We ran rev-vdW-DF2 on Co(CO)<sub>2</sub>(NO)* on Co/Si-terminated CoSi<sub>2</sub>(110) and found that its longest C-O bond length in the adsorbate is 1.17 Å, its Co-N bond length of the adsorbed species is 1.82 Å and its N-O bond length of the adsorbed species is 1.39 Å.